r²SCAN run on tetragonal Au3Mg4 (No. 139), +3.6% biaxial strain parallel to (110) finished: theoretical band gap = 0.00 eV